compound  space group  method  result  experiment
Zn2InSbO6  No. 146  r2SCAN  D_calc 6.79 g/cm^3; decomposition energy (negative if stable) 13 meV/atom; crystal binding energy relative to isolated atoms 4.17 eV atom⁻¹  -
HfZr2N  No. 20  r2SCAN  D_calc 8.64 g/cm^3; decomposition energy (negative if stable) 2 meV/atom; crystal binding energy relative to isolated atoms 6.68 eV atom⁻¹; D(EF) 0.34 per eV per atom  -
TiNi4P2  P42/mnm  r2SCAN  D_calc 7.09 g/cm^3; decomposition energy (negative if stable) 15 meV/atom; crystal binding energy relative to isolated atoms 5.02 eV atom⁻¹; D(EF) 0.73 per eV per atom  -
BYF  No. 12  r2SCAN  D_calc 5.04 g/cm^3; decomposition energy (negative if stable) -6 meV/atom; crystal binding energy relative to isolated atoms 6.01 eV atom⁻¹  density 4.97 g/cm³ (monoclinic, single crystal)
B2 FeCo  Pm-3m  r2SCAN  D_calc 8.34 g/cm^3; decomposition energy (negative if stable) -21 meV/atom; crystal binding energy relative to isolated atoms 4.91 eV atom⁻¹; D(EF) 0.32 per eV per atom  density 8.2 g/cm³ (wairauite)
Sr2NiNbO6  I4/m  r2SCAN  D_calc 5.86 g/cm^3; decomposition energy (negative if stable) 5 meV/atom; crystal binding energy relative to isolated atoms 5.86 eV atom⁻¹; D(EF) 0.10 per eV per atom  -
Y3Zr2N4  No. 164  r²SCAN+rVV10  D_calc 6.17 g/cm^3; decomposition energy (negative if stable) 44 meV/atom; crystal binding energy relative to isolated atoms 6.71 eV atom⁻¹; D(EF) 0.22 per eV per atom  -
1T'-tantalum ditelluride  -  r²SCAN+rVV10  D_calc 9.04 g/cm^3; decomposition energy (negative if stable) -41 meV/atom; crystal binding energy relative to isolated atoms 4.88 eV atom⁻¹; D(EF) 0.34 per eV per atom  density 9.4 g/cm³
CaO2  I4/mmm  r2SCAN  D_calc 3.33 g/cm^3; decomposition energy (negative if stable) 80 meV/atom; crystal binding energy relative to isolated atoms 4.67 eV atom⁻¹  density 3.23 g/cm³
LaAlGe  I41md  r2SCAN  D_calc 5.60 g/cm^3; decomposition energy (negative if stable) -65 meV/atom; crystal binding energy relative to isolated atoms 4.60 eV atom⁻¹; D(EF) 0.12 per eV per atom  -
orthorhombic dimolybdenum carbide  -  r²SCAN+rVV10  D_calc 9.15 g/cm^3; decomposition energy (negative if stable) -21 meV/atom; crystal binding energy relative to isolated atoms 6.72 eV atom⁻¹; D(EF) 0.51 per eV per atom  density 9.18 g/cm³ (β, orthorhombic); Mo2C (β, hexagonal, P63/mmc): cohesive energy 7.18 eV per atom (atomization energy from thermochemical data at 298 K)
Ti2NbO6  No. 136  r2SCAN  D_calc 4.81 g/cm^3; decomposition energy (negative if stable) 11 meV/atom; crystal binding energy relative to isolated atoms 6.79 eV atom⁻¹; D(EF) 0.33 per eV per atom  -